## orthorhombic RuTa5 (Cmmm, #65), +4.5% uniaxial strain along [100]
HISS results
density of states within about 0.2 eV of the Fermi level: 0.619 states/eV per atom
energy relative to the unstrained cell: 21.81 meV/atom
uniaxial stress, positive in tension: 9.333 GPa

## tetragonal Mo2Zr5 (I4/mmm, #139)
OFR2 results
density of states within about 0.2 eV of the Fermi level: 1.560 states/eV per atom

## orthorhombic AsBaF (Cmcm, #63), -1% biaxial strain in the (001) plane
DFT (LDA) results
remark: doubtful
density of states within about 0.2 eV of the Fermi level: 0.166 states/eV per atom

## rhombohedral C2Ge5Sn (R3m, #160)
MS-PBEl results
density of states within about 0.2 eV of the Fermi level: 0.067 states/eV per atom

## orthorhombic AgCu (Pmmn, #59)
DFT-HSE06 results
density of states within about 0.2 eV of the Fermi level: 0.224 states/eV per atom
mean Fermi velocity: 12.35 10⁵ m/s
shear modulus (Hill average): 27.28 GPa
Young's modulus (Hill average): 75.13 GPa
Poisson's ratio (Hill average): 0.377
longitudinal speed of sound in a polycrystal: 3.828 km/s

## tetragonal CaLaPrZn (I4/mmm, #139)
BEEF-vdW results
density of states within about 0.2 eV of the Fermi level: 4.715 states/eV per atom
spin polarisation near the Fermi level: 80.15 %
largest spin moment on one atom: 2.276 μB

## hexagonal IrLu (P63/mmc, #194), +1.2% uniaxial strain along [0001]
DFT (LDA) results
density of states within about 0.2 eV of the Fermi level: 0.939 states/eV per atom
mean Fermi velocity: 3.461 10⁵ m/s

## cubic CoFeSnV (F-43m, #216)
DFT-r2SCAN results
remark: doubtful
density of states within about 0.2 eV of the Fermi level: 0.572 states/eV per atom
mean Fermi velocity: 2.235 10⁵ m/s
spin polarisation near the Fermi level: -10.58 %
largest spin moment on one atom: 1.843 μB

## tetragonal AlHfInZr (P4mm, #99), on the lattice of HfTiInAl
WC+SOC results
density of states within about 0.2 eV of the Fermi level: 0.694 states/eV per atom
mean Fermi velocity: 4.086 10⁵ m/s

## orthorhombic Br3H2 (Fdd2, #43)
DFT (LDA) results
density of states within about 0.2 eV of the Fermi level: 0.510 states/eV per atom

## TaNb2Au6 (R-3m), at 2 GPa
r2SCAN+SOC results
density of states within about 0.2 eV of the Fermi level: 0.274 states/eV per atom

## trigonal PtSe3TeZr (P3m1, #156)
r2SCAN+rVV10 results
density of states within about 0.2 eV of the Fermi level: 0.140 states/eV per atom